Computed values

## MnRh14Cu (space group P4/mmm)
r2SCAN results
product of resistivity and electron mean free path along the least favourable axis: 9.43 ×10⁻¹⁶ Ω m²
transport spin polarization P$_t$: 15 %

## Pt12In3Sn (space group P4/mmm)
r2SCAN results
product of resistivity and electron mean free path along the least favourable axis: 17.5 ×10⁻¹⁶ Ω m²

## hexagonal Mg2 Pd3 Sc3 (space group P6$_3$/mcm, no. 193)
r2SCAN results
product of resistivity and electron mean free path along the least favourable axis: 18.5 ×10⁻¹⁶ Ω m²

## hexagonal Ag2 Ba1 Mg3 (space group P6/mmm, no. 191)
r2SCAN results
product of resistivity and electron mean free path along the least favourable axis: 27.1 ×10⁻¹⁶ Ω m²

## Cu6MnWSe8 (space group P-4m2)
r2SCAN results
product of resistivity and electron mean free path along the least favourable axis: 260 ×10⁻¹⁶ Ω m²
transport spin polarization P$_t$: 100 %

## ZnPt2O6 (space group P-31m)
r2SCAN results
product of resistivity and electron mean free path along the least favourable axis: 51.1 ×10⁻¹⁶ Ω m²
transport spin polarization P$_t$: -100 %

## monoclinic Ba3 Cu2 Sn4 (space group C2/m, no. 12)
r2SCAN results
product of resistivity and electron mean free path along the least favourable axis: 70.7 ×10⁻¹⁶ Ω m²

## hexagonal Au2 Ga2 Hf1 Zr1 (space group P-6m2, no. 187)
r2SCAN results
product of resistivity and electron mean free path along the least favourable axis: 38.7 ×10⁻¹⁶ Ω m²